{"formula": "Co3Ge2S2", "sg": "R-3m, rhombohedral", "case": "elements: metals", "xc": "DFT-r2SCAN", "energy of the cheapest swap of two unlike atoms [eV]": 2.58}
{"formula": "NdCo2Si2", "sg": "I4/mmm", "xc": "DFT-r2SCAN", "bulk modulus [GPa]": 141}
{"formula": "AlCo8", "sg": "I4/mmm, tetragonal", "xc": "DFT-r2SCAN", "density [g/cm³]": 8.30, "energy above competing phases [meV/atom]": 50, "cohesive energy [eV/atom]": 4.67, "states at Fermi level [per eV per atom]": 0.57}
{"formula": "Nb2O8RbTa", "sg": "P2/c, monoclinic", "xc": "DFT-HSE06", "theoretical band gap [eV]": 5.05}